## CaO6 in Fddd, No. 70
r²SCAN results
crystal density: 2.11 g/cc
formation energy with respect to competing phases: 207 meV per atom
cohesive energy (E_coh): 3.47 eV per atom

## LiTiVO4 in P41, No. 76
r²SCAN+U results
volume per atom: 10.4 Å³/atom